[HSE06] polar orthorhombic HfO2 (Pca21), Hf-site Mg adjacent to Hf-site Y, lowest-energy structure taken separately for each charge (remark: the pair may not be bound; not checked against measurements): variation in defect formation energy with Fermi level at the top of the valence band, charge state -3, isotropic volume change of -1.5% = 224 meV, variation in defect formation energy with Fermi level at the top of the valence band, charge state -3, isotropic volume change of +1.5% = -215 meV, formation enthalpy change of the defect in charge state -3 with -2% equibiaxial strain in the (001) plane, Fermi energy at the valence-band edge = 256 meV, formation enthalpy change of the defect in charge state -3 with +2% equibiaxial strain in the (001) plane, Fermi energy at the valence-band edge = -351 meV, change in defect formation energy at -1% strain under uniaxial stress along [100], charge state -3, Fermi level at the VBM = -6 meV, change in defect formation energy at +1% strain under uniaxial stress along [100], charge state -3, Fermi level at the VBM = 0 meV